Calculated properties

PBEsol predicts that the band of the Si-O stretch of O bonded to Hf and Si (mixed with the Hf-O stretch of O bonded to Hf and Si; one mode per cell) at the reacting site before the step O-HfCl3* + H2 → O-HfHCl2* + HCl (earlier: HfCl4 binds at O-H and loses Cl as HCl) on (101) surface of α-cristobalite SiO$_{2}$ with 4.9 Q³ silanols/nm² (slab model with a cell area of 1.6 nm²) (remark: such values missed their lab check in r2SCAN+rVV10) has a harmonic wavenumber of 1008 cm-1.
RPBE gives diffusion of the interstitial C along the coincidence interface of Al-terminated θ-CuAl2(001) with O-terminated α-quartz SiO2(0001) (3:5 coincidence cell, rotation angle 15°, SiO$_{2}$ strained by 3.5% and -0.4%) (remark: the same calculation in r2SCAN missed its lab check; an idealized interface; some host atoms leave their sites in the lowest form) a segregation energy from the same defect in bulk CuAl2 (negative if bound) of -1.07 eV.